Calculations on TiPtSi (Pnma) with PET-MAD-S 1.6 (machine-learned potential) yield a frequency of the lowest Γ-point optical mode (negative values denote imaginary frequencies) of 70.16 cm⁻¹.
With SevenNet-l3i5+D3(BJ) (machine-learned potential), we obtain for LiBPbO4 (I-4) a frequency of the lowest Γ-point optical mode (negative values denote imaginary frequencies) of 157.9 cm⁻¹.
Calculations on AlB2-type HfB2 (P6/mmm) ((0001) in-plane biaxial strain of +0.8%) with MACE-MPA-0 (machine-learned potential) yield a frequency of the lowest Γ-point optical mode (negative values denote imaginary frequencies) of 363.5 cm⁻¹.
Calculations on L10 NiCu (P4/mmm) with revPBE yield a frequency of the lowest Γ-point optical mode (negative values denote imaginary frequencies) of 182.7 cm⁻¹.
With PBE+D3(BJ), we obtain for tetradymite-type Sb2SeTe2 (R-3m) (+1.6% biaxial strain in the (0001) plane) a frequency of the lowest Γ-point optical mode (negative values denote imaginary frequencies) of 49.14 cm⁻¹.
Calculations on PbAl2SnO6 (R32) with SevenNet-0 (machine-learned potential) yield a frequency of the lowest Γ-point optical mode (negative values denote imaginary frequencies) of -193.1 cm⁻¹.
Calculations on ordered Ga0.5Al0.5As (P3m1) with DFT-PBEsol yield a frequency of the lowest Γ-point optical mode (negative values denote imaginary frequencies) of 61.53 cm⁻¹.
Calculations on Ti2Pt2GeSi (P-4m2) with DFT-r2SCAN yield a frequency of the lowest Γ-point optical mode (negative values denote imaginary frequencies) of 114.8 cm⁻¹.
With PET-MAD-S 1.6 (machine-learned potential), we obtain for CaZnSeTe (R3m) a frequency of the lowest Γ-point optical mode (negative values denote imaginary frequencies) of 43.24 cm⁻¹.
Calculations on BaAl2TiO6 (Imm2) with SevenNet-0 (machine-learned potential) yield a frequency of the lowest Γ-point optical mode (negative values denote imaginary frequencies) of -137.8 cm⁻¹.
With MACE-MPA-0 (machine-learned potential), we obtain for In2Al2P3Bi (Pm) a frequency of the lowest Γ-point optical mode (negative values denote imaginary frequencies) of 33.65 cm⁻¹.
With MACE-MPA-0 (machine-learned potential), we obtain for Y4Bi3Sb (Pm-3m) (+4.5% shear strain between [110] and [001]) a frequency of the lowest Γ-point optical mode (negative values denote imaginary frequencies) of 43.80 cm⁻¹.
With SevenNet-0 (machine-learned potential), we obtain for ordered PbHf0.5Ti0.5O3 (P4mm) a frequency of the lowest Γ-point optical mode (negative values denote imaginary frequencies) of 35.81 cm⁻¹.
With DFT-PBE, we obtain for ordered Ge0.25Si0.75O2 (Cmmm) a frequency of the lowest Γ-point optical mode (negative values denote imaginary frequencies) of 203.5 cm⁻¹.
With MACE-MPA-0 (machine-learned potential), we obtain for Li6ZnCl8 (Fm-3m) a frequency of the lowest Γ-point optical mode (negative values denote imaginary frequencies) of 91.35 cm⁻¹.
With PBE+D3(BJ), we obtain for W2Mo2S3Se5 (P3m1) a frequency of the lowest Γ-point optical mode (negative values denote imaginary frequencies) of 19.32 cm⁻¹.